When a Ga atom (bonded to 4 O; 3.81 Å from the defect) at interstitial H (charge -1; as H on metal; nearest metals Zn at 1.7 Å, Zn at 1.8 Å, Ga at 3.1 Å, Zn at 3.1 Å and Ga at 3.2 Å) in amorphous indium gallium zinc oxide with an atomic ratio of In:Ga:Zn = 3:2:1 is calculated with r2SCAN meta-GGA (remark: such values missed their lab check; a learned potential made the glass; usually not the lowest form at this charge; the sign means little, as η is near 1), the quadrupole interaction constant C_Q of the ⁷¹Ga nucleus is 10.9 MHz and the quadrupole asymmetry parameter η is 0.99.
We ran HSE06 on r²SCAN geometries on a Ga atom (bonded to 5 O at 1.91 to 2.17 Å) in amorphous indium-gallium oxide (1:5 In:Ga) (melt-quench model no. 8, without defects) (remark: such values missed their lab check; a learned potential made the glass) and found that its quadrupole interaction constant C_Q of the ⁷¹Ga nucleus is 17.1 MHz.
We ran HSE06 on r²SCAN geometries on a Ga atom (bonded to 4 O at 1.81 to 1.92 Å) in amorphous gallium-zinc oxide (5:1 Ga:Zn) (melt-quench model no. 6, without defects) (remark: such values missed their lab check; a learned potential made the glass) and found that its quadrupole interaction constant C_Q of the ⁷¹Ga nucleus is -21.5 MHz.
We ran r2SCAN meta-GGA on a Ga atom (with a share of the trapped electrons; neighbours O at 1.83, 1.90 and 1.91 Å; nearest metal Ga at 2.43 Å; 1.72 Å from the defect) at an O vacancy (charge 0; the missing O was bonded to 2 Ga and 1 Zn; nearest metals Ga at 1.2 Å, Ga at 1.7 Å, Zn at 2.7 Å, Ga at 3.1 Å and Zn at 3.3 Å) in amorphous gallium-zinc oxide (1:1 Ga:Zn) (remark: such values missed their lab check; a learned potential made the glass) and found that its quadrupole interaction constant C_Q of the ⁷¹Ga nucleus is 17.4 MHz and its quadrupole asymmetry parameter η is 0.83.
When a Ga atom (bonded to 5 O; 3.42 Å from the defect) at an O vacancy holding two H (charge 0; as two H on metals; the missing O was bonded to 2 In and 2 Ga; nearest metals Ga at 2.2 Å, Ga at 2.2 Å, In at 2.3 Å, In at 2.8 Å and In at 3.4 Å) in amorphous indium-gallium oxide (1:1 In:Ga) is calculated with r2SCAN meta-GGA (remark: such values missed their lab check; a learned potential made the glass), the quadrupole interaction constant C_Q of the ⁷¹Ga nucleus is -14.9 MHz and the quadrupole asymmetry parameter η is 0.35.
When a Ga atom (bonded to 5 O; 3.65 Å from the defect) at an O vacancy holding two H (charge +2; as one H on metal and a hydroxyl; the missing O was bonded to 1 In, 2 Ga and 1 Zn; nearest metals Ga at 1.8 Å, Ga at 2.3 Å, In at 2.4 Å, Zn at 2.8 Å and Ga at 3.4 Å) in amorphous In-Ga-Zn oxide (In:Ga:Zn = 2:3:1) is calculated with r2SCAN meta-GGA (remark: such values missed their lab check; a learned potential made the glass), the quadrupole interaction constant C_Q of the ⁷¹Ga nucleus is 10.0 MHz and the quadrupole asymmetry parameter η is 0.27.
When a Ga atom (bonded to 4 O; to 5 O without the defect; 2.88 Å from the defect) at an O vacancy holding two H (charge +2; as one H on metal and a hydroxyl; the missing O was bonded to 3 In and 1 Zn; nearest metals Zn at 1.9 Å, In at 2.1 Å, In at 2.2 Å, Ga at 3.7 Å and In at 3.8 Å) in amorphous indium gallium zinc oxide with an atomic ratio of In:Ga:Zn = 2:1:2 is calculated with HSE06 on r²SCAN geometries (remark: such values missed their lab check; a learned potential made the glass), the quadrupole interaction constant C_Q of the ⁷¹Ga nucleus is 22.9 MHz.
When a Ga atom (bonded to 5 O; to 4 O without the defect; 2.52 Å from the defect) at interstitial H (charge -1; as a hydroxyl; nearest metals Ga at 2.3 Å, Zn at 2.4 Å, Ga at 2.5 Å, Ga at 2.5 Å and Zn at 2.7 Å) in amorphous gallium-zinc oxide (2:1 Ga:Zn) is calculated with HSE06 on r²SCAN geometries (remark: such values missed their lab check; a learned potential made the glass; metals trap two of the electrons; includes a lasting rearrangement of the glass), the quadrupole interaction constant C_Q of the ⁷¹Ga nucleus is -16.5 MHz.
When a Ga atom (bonded to 4 O at 1.83 to 1.90 Å) in amorphous Ga2O3 (defect-free, quenched sample 6) is calculated with r2SCAN meta-GGA (remark: such values missed their lab check; a learned potential made the glass), the quadrupole interaction constant C_Q of the ⁷¹Ga nucleus is 15.8 MHz and the quadrupole asymmetry parameter η is 0.76.
When a Ga atom (bonded to 4 O at 1.80 to 1.88 Å) in amorphous gallium-zinc oxide (1:2 Ga:Zn) (melt-quench model no. 7, without defects) is calculated with r2SCAN meta-GGA (remark: such values missed their lab check; a learned potential made the glass), the quadrupole interaction constant C_Q of the ⁷¹Ga nucleus is -8.3 MHz and the quadrupole asymmetry parameter η is 0.81.
We ran r2SCAN meta-GGA on a Ga atom (bonded to 4 O; 3.95 Å from the defect) at an O vacancy with one H 2.6 Å away (charge -1; as H on metal; the missing O was bonded to 2 In and 2 Zn; the metals nearest to the vacant site are Zn at 1.6 Å, In at 1.9 Å, In at 2.1 Å, Zn at 2.5 Å and Zn at 3.5 Å) in amorphous indium gallium zinc oxide with an atomic ratio of In:Ga:Zn = 2:1:1 (remark: such values missed their lab check; a learned potential made the glass; metals trap two of the electrons, and in HSE06 such forms are almost never as stable as charge +1) and found that its quadrupole interaction constant C_Q of the ⁷¹Ga nucleus is 17.6 MHz and its quadrupole asymmetry parameter η is 0.86.
When a Ga atom (neighbours O at 1.95, 1.97, 2.02, 2.04 and 2.10 Å; H at 1.66 Å; nearest metal Zn at 2.74 Å; 1.66 Å from the defect) at interstitial H (charge -1; as H on metal; nearest metals Ga at 1.7 Å, Zn at 1.8 Å, Ga at 2.8 Å, Ga at 3.0 Å and Ga at 3.1 Å) in amorphous In-Ga-Zn oxide (In:Ga:Zn = 1:4:1) is calculated with r2SCAN meta-GGA (remark: such values missed their lab check; a learned potential made the glass; usually not the lowest form at this charge), the quadrupole interaction constant C_Q of the ⁷¹Ga nucleus is -16.1 MHz and the quadrupole asymmetry parameter η is 0.54.
When a Ga atom (bonded to 4 O; 1.99 Å from the defect) at an O vacancy (charge +2; the missing O was bonded to 2 Ga and 1 Zn; nearest metals Ga at 1.6 Å, Ga at 2.0 Å, Zn at 2.4 Å, Ga at 3.3 Å and Zn at 3.3 Å) in amorphous indium gallium zinc oxide with an atomic ratio of In:Ga:Zn = 1:3:6 is calculated with LAK on r²SCAN geometries (remark: such values missed their lab check; a learned potential made the glass; includes a lasting rearrangement of the glass), the quadrupole interaction constant C_Q of the ⁷¹Ga nucleus is 18.9 MHz.
We ran r2SCAN meta-GGA on a Ga atom (bonded to 4 O; 3.70 Å from the defect) at an O vacancy (charge +2; the missing O was bonded to 2 In and 1 Ga; nearest metals Ga at 2.1 Å, In at 2.2 Å, In at 2.4 Å, Ga at 2.9 Å and Ga at 3.4 Å) in amorphous indium-gallium oxide (1:2 In:Ga) (remark: such values missed their lab check; a learned potential made the glass; the sign means little, as η is near 1) and found that its quadrupole interaction constant C_Q of the ⁷¹Ga nucleus is -15.4 MHz and its quadrupole asymmetry parameter η is 0.90.
We ran LAK on r²SCAN geometries on a Ga atom (bonded to 4 O; to 5 O without the defect; 2.42 Å from the defect) at an O vacancy (charge 0; the missing O was bonded to 2 In and 2 Ga; nearest metals Ga at 1.8 Å, In at 1.9 Å, Ga at 2.4 Å, In at 2.6 Å and Ga at 3.4 Å) in amorphous InGaZnO4 of low density (5.53 g/cm³) (remark: such values missed their lab check; a learned potential made the glass) and found that its quadrupole interaction constant C_Q of the ⁷¹Ga nucleus is -20.4 MHz.
We ran HSE06 on r²SCAN geometries on a Ga atom (bonded to 5 O; 2.71 Å from the defect) at interstitial H (charge -1; as a hydroxyl; nearest metals Ga at 2.4 Å, Ga at 2.7 Å, Ga at 2.7 Å, In at 2.7 Å and In at 2.8 Å) in amorphous indium gallium zinc oxide with an atomic ratio of In:Ga:Zn = 1:3:2 (remark: such values missed their lab check; a learned potential made the glass; metals trap two of the electrons, and in HSE06 such forms are almost never as stable as charge +1) and found that its quadrupole interaction constant C_Q of the ⁷¹Ga nucleus is 11.4 MHz.